Computed values

Task: estimate the DFT (r2SCAN) result for Li3Cu8 (012) [P-1].
Answer: r2SCAN energy change on adsorption of H2O without dissociation -0.67 eV

Task: estimate the DFT (r2SCAN) result for the (0001) surface of Bi4InSe7 [P-3m1].
Answer: r2SCAN energy change on adsorption of H2O without dissociation -0.10 eV

Q: What does DFT (r2SCAN) give for the (112) surface of SrRh4Ge6 [I-42m]?
A: The r2SCAN energy change on adsorption of H2O without dissociation is -0.94 eV.

Task: estimate the DFT (r2SCAN) result for the (112) surface of Pt5SnSi [P4/mmm].
Answer: r2SCAN energy change on adsorption of H2O without dissociation -0.37 eV

Task: estimate the DFT (r2SCAN) result for GdCoIn5 (112) [P4/mmm].
Answer: r2SCAN energy change on adsorption of H2O without dissociation -0.81 eV

Q: What does DFT (r2SCAN) give for Mn3Zn5 (221) [Cmmm]?
A: The r2SCAN energy change on adsorption of H2O without dissociation is -0.46 eV.

Task: estimate the DFT (r2SCAN) result for GaTi3N2 (10-10) [P63/mmc].
Answer: r2SCAN energy change on adsorption of H2O without dissociation -0.80 eV

Task: estimate the DFT (r2SCAN) result for Nd3BiTe2 (010) [Cmmm].
Answer: r2SCAN energy change on adsorption of H2O without dissociation -0.75 eV

Q: What does DFT (r2SCAN) give for Ba2Rh2In (11-1) [C2/c]?
A: The r2SCAN energy change on adsorption of H2O without dissociation is -0.91 eV.

Q: What does DFT (r2SCAN) give for Ni3PtSi4 (012) [P21/m]?
A: The r2SCAN energy change on adsorption of H2O without dissociation is -0.68 eV.

Q: What does DFT (r2SCAN) give for YZr5 (10-10) [P-62m]?
A: The r2SCAN energy change on adsorption of H2O without dissociation is -1.05 eV.

Q: What does DFT (r2SCAN) give for Hf2CBi (0001) [P63/mmc]?
A: The r2SCAN energy change on adsorption of H2O without dissociation is -1.05 eV.

Q: What does DFT (r2SCAN) give for Ru3Ir (0001) [P63/mmc]?
A: The r2SCAN energy change on adsorption of H2O without dissociation is -0.55 eV.

Q: What does DFT (r2SCAN) give for Cr23C6-type Co23B6 (111)?
A: The r2SCAN energy change on adsorption of H2O without dissociation is -0.64 eV.

Task: estimate the DFT (r2SCAN) result for the (010) surface of Pd3B [Pnma].
Answer: r2SCAN energy change on adsorption of H2O without dissociation -0.60 eV

Task: estimate the DFT (r2SCAN) result for In2AsS (210) [P4/mmm].
Answer: r2SCAN energy change on adsorption of H2O without dissociation -0.44 eV

Q: What does DFT (r2SCAN) give for Pt2InSb (10-10) [P-6m2]?
A: The r2SCAN energy change on adsorption of H2O without dissociation is -0.47 eV.

Task: estimate the DFT (r2SCAN) result for LuNi5 (10-10) [P6/mmm].
Answer: r2SCAN energy change on adsorption of H2O without dissociation -0.89 eV

Task: estimate the DFT (r2SCAN) result for Heusler Co2MnGa (110) [Fm-3m].
Answer: r2SCAN energy change on adsorption of H2O without dissociation -0.46 eV

Q: What does DFT (r2SCAN) give for Sc6Zr2N (010) [C2/c]?
A: The r2SCAN energy change on adsorption of H2O without dissociation is -0.98 eV.

Q: What does DFT (r2SCAN) give for Ta4Ru (310) [I4/m]?
A: The r2SCAN energy change on adsorption of H2O without dissociation is -0.86 eV.

Task: estimate the DFT (r2SCAN) result for the (20-1) surface of In5Te [Cm].
Answer: r2SCAN energy change on adsorption of H2O without dissociation -0.23 eV

Q: What does DFT (r2SCAN) give for MgZr3N4 (100) [I4/mmm]?
A: The r2SCAN energy change on adsorption of H2O without dissociation is -0.65 eV.

Task: estimate the DFT (r2SCAN) result for the (001) surface of Fe3Ni12Ge [P4/mmm].
Answer: r2SCAN energy change on adsorption of H2O without dissociation -0.47 eV

Q: What does DFT (r2SCAN) give for MgPdIn (111) [F-43m]?
A: The r2SCAN energy change on adsorption of H2O without dissociation is -0.75 eV.

Task: estimate the DFT (r2SCAN) result for the (10-14) surface of ScZrN2 [R-3m].
Answer: r2SCAN energy change on adsorption of H2O without dissociation -0.63 eV

Task: estimate the DFT (r2SCAN) result for Rh2VSn (112) [I4/mmm].
Answer: r2SCAN energy change on adsorption of H2O without dissociation -0.81 eV

Q: What does DFT (r2SCAN) give for the (001) surface of Hf8N5 [P-4m2]?
A: The r2SCAN energy change on adsorption of H2O without dissociation is -0.66 eV.

Task: estimate the DFT (r2SCAN) result for V8Tc (2-1-13) [R-3].
Answer: r2SCAN energy change on adsorption of H2O without dissociation -0.69 eV

Q: What does DFT (r2SCAN) give for Hf6N (11-22) [P-31c]?
A: The r2SCAN energy change on adsorption of H2O without dissociation is -1.01 eV.

Q: What does DFT (r2SCAN) give for Pd5Se4 (10-2) [P21/c]?
A: The r2SCAN energy change on adsorption of H2O without dissociation is -0.47 eV.

Q: What does DFT (r2SCAN) give for Nd6RhTe5 (10-1) [C2/m]?
A: The r2SCAN energy change on adsorption of H2O without dissociation is -0.82 eV.